formula; case; functional; remark; solution energy (taking up bixbyite In2O3 and giving off monoclinic HfO2) [eV per In]; magnitude of the dopant-induced change in the vacuum potential step across the slab [eV]
a free-standing (-111) film of 6 cation layers cut from monoclinic (P21/c) HfO2; bare, doped with 2 In for Hf and 1 O vacancy per 44 Å² cell, dopants in the middle layers; LDA on r2SCAN+rVV10 geometries; not checked against measurements; 1.068; 0.12